Computed values

formula & system & functional & remark & result \\
\hline
nitrogen-on-oxygen substitutional defect in InGaZnO$_4$ (amorphous) & at an O site originally bonded to Ga at 1.83 Å, In at 2.11 Å, In at 2.18 Å, In at 2.27 Å & HISS & a learned potential made the glass; not checked against measurements, and a related check on crystals missed; one site in one model & reaction energy of filling the O vacancy (negative if favourable) (from ½N2, charge 0 when empty and -1 when filled, Fermi level at the conduction band minimum) -0.59 eV; reaction energy of filling the O vacancy (negative if favourable) (from ½N2, charge +2 when empty and -1 when filled, Fermi level at the conduction band minimum) -1.90 eV \\
substitutional fluorine impurity (F_O) in amorphous In-Ga-Zn-O of composition In:Ga:Zn = 1:1:2 & at an O site originally bonded to Zn at 1.92 Å, Zn at 1.95 Å, In at 2.11 Å & HSE06 & a learned potential made the glass; not checked against measurements; one site in one model & reaction energy of filling the O vacancy (negative if favourable) (from ½F2, charge 0 when empty and +1 when filled, Fermi level at the conduction band minimum) -4.10 eV; reaction energy of filling the O vacancy (negative if favourable) (from ½F2, charge +2 when empty and +1 when filled, Fermi level at the conduction band minimum) -4.37 eV \\